Simulation summary

Calculations on KYbSe2 in P63/mmc with DFT-r2SCAN (remark: 4f levels left out) yield a G$_{VRH}$ of 26.87 GPa, a VRH Young's modulus of 66.47 GPa, an elastic stiffness coefficient c$_{11}$ of 84.19 GPa, an elastic stiffness coefficient c$_{12}$ of 26.29 GPa and an elastic stiffness coefficient c$_{13}$ of 21.55 GPa.
With vdW-DF-cx, we obtain for As5P3 in P1 (P1 order with 42% unlike pairs) (remark: doubtful: it includes the strain energy of another functional's geometry) a relative energy taking the P1 atomic ordering with 75% unlike-species pairs as zero of -10.29 meV/atom.